| crystal | case | method | remark | avg. ICOHP (Hf–O back bonds, intact), before modification, surface Hf binding 1 added Br [eV] | average Hf-O back-bond ICOHP after surface modification (unbroken bonds, surface Hf with 1 added Br) [eV] |
|---|---|---|---|---|---|
| initially clean m-HfO$_{2}$(001) with 11.4 HBr/nm² adsorbed (rearranged structure) | cell area 1.05 nm² | r²SCAN+rVV10 | a rebuilt layer, which a real surface needn't reach; from a provisional projection | -5.30 | -4.58 |